{"compound": "isolated slab with 6 metal-atom layers built from bulk ferroelectric Pca21 HfO2 in the (101) orientation", "system": "P ∥ c, OH⁻(ads) on the P+ face and H⁺(ads) on the P− face, 1 of each per 36 Å² cell", "method": "r2SCAN+rVV10", "remark": "the same calculation in HSE06 missed its lab check; sensitive to the arrangement of H; the k-mesh can miss a band edge", "ionization energy (IE) from the bulk VBM at the face with positive polarization charge [eV]": 6.38, "ionisation energy I from bulk Ev at the surface with negative bound charge [eV]": 6.26}
{"compound": "slab model of the monoclinic ZrO2 (010) surface (P21/c, free-standing, 6 cation layers)", "system": "after adsorption of 2 HF per 27 Å² on each of the two surfaces", "method": "HSE06 on r2SCAN+rVV10 geometries", "remark": "not checked against measurements; sensitive to the arrangement of H; the k-mesh can miss a band edge", "ionisation energy (mean of both faces) [eV]": 8.47, "EA (average of both surfaces) [eV]": 3.07, "calculated band gap Eg (counting any surface states) [eV]": 5.40}
{"compound": "slab model of the monoclinic Hf0.5Zr0.5O2 (111) surface (P21/c, free-standing, 2 cation layers)", "system": "clean slab, Hf planes alternating with Zr planes, in-plane lattice optimized, areas referred to the as-cut slab", "method": "one-shot HSE06 on r2SCAN+rVV10 orbitals and geometries", "remark": "not checked against measurements; the film left that phase as it relaxed, and what it became depends on the search; the k-mesh can miss a band edge", "ionisation energy (mean of both faces) [eV]": 8.52, "EA (average of both surfaces) [eV]": 2.62, "calculated band gap Eg (counting any surface states) [eV]": 5.90}